Calculated properties

DFT-PBEsol gives Pa<sub>2</sub>SiC<sub>2</sub> (space group I4/mmm, #139) a shear modulus of 96 GPa and a Young's modulus of 244 GPa.
DFT-r2SCAN predicts that CuGa<sub>3</sub>O<sub>6</sub> (space group C2/m, #12) has a volume of 10.5 Å³/atom.
r2SCAN+U gives BiZn<sub>2</sub>FeO<sub>5</sub> (space group P6<sub>3</sub>/mmc, #194) a volume of 13.0 Å³/atom.
DFT-r2SCAN predicts that Ba3YInSb4 (space group No. 62) has a volume of 37.7 Å³/atom.
DFT-r2SCAN gives the (0001) surface of Ca<sub>3</sub>Si<sub>4</sub> (space group P6<sub>3</sub>/m, #176) a surface energy of 0.87 J/m2.
DFT-PBEsol gives the (10-17) surface of Zr<sub>2</sub>Nb<sub>4</sub>Mn<sub>7</sub> (space group R-3m, #166) (nonmagnetic calculation) a surface energy of 2.91 J/m2.
r2SCAN+U predicts that Mg<sub>11</sub>V<sub>5</sub>O<sub>16</sub> (space group Pm, #6) has a bulk modulus of 172 GPa.
DFT-r2SCAN gives CaFeIn (space group P4mm, #99) (remark: the magnetic order is undecided) a largest atomic moment of 3.04 μB, a magnetisation of 0.47 T, a size of the spin polarisation at Fermi level of 35 % and a lead of parallel spins over the best other order of 1 meV per magnetic atom.
r2SCAN+rVV10 predicts that CoGaNbS<sub>4</sub> (space group Pm, #6) has a largest atomic moment of 2.10 μB, a magnetisation of 0.00 T and a lead of parallel spins over the best other order of -132 meV per magnetic atom.
r2SCAN+rVV10 gives MgBeSe<sub>2</sub> (space group P-42<sub>1</sub>m, #113) a magnetic moment of 0.00 μB/atom.
DFT-r2SCAN gives Co<sub>2</sub>NbSi (space group Cmcm, #63) a largest atomic moment of 0.80 μB, a magnetisation of 0.00 T, a size of the spin polarisation at Fermi level of 0.00 % and a lead of parallel spins over the best other order of -12 meV per magnetic atom.
PBEsol+DMFT at 600 K with a fixed double counting, paramagnetic predicts that Ti<sub>7</sub>CrGa<sub>4</sub> (space group P6<sub>3</sub>/mmc, #194) (double counting: fixed, bands: pbesol, kelvin: 600) has a paramagnet's gap by DMFT of 0.0 eV, a lasting local moment by DMFT of 2.34 μB and an instantaneous local moment by DMFT of 3.07 μB.